## bare amorphous HfO2, etch step CH3F(g) → CH3 (on 1 O) + F (on 1 Hf) (CH3F breaking its C-F bond), 1.19 nm² cell
r2SCAN+rVV10 results
remark: one patch of a glass that a learned potential made
fluorine-carbon distance in the transition-state geometry, for the bond that breaks: 1.96 Å
ω_imag at the TS, lower bound on its absolute value: 467 1/cm